Formula, Symmetry, System, Functional, Result
Cu3Mg2SbO6, R-3c, holes in the valence band, HSE06 with spin–orbit coupling, (PF/τ)_max (300 K) 24 ×10¹⁰ W/(m K² s); (PF/τ)_max (600 K) 57 ×10¹⁰ W/(m K² s); (PF/τ)_max (900 K) 75 ×10¹⁰ W/(m K² s)
MgMnO2, R-3m, -, r2SCAN+U, upper limit of the phonon spectrum 640 cm⁻¹; phonon band centre 329 cm⁻¹; Debye temperature θ_D from the average phonon frequency 632 K; largest gap in the vibrational density of states (VDOS) 0 cm⁻¹; zero-point energy correction 61.3 meV per atom; specific heat at constant volume at 298 K 0.719 J/g·K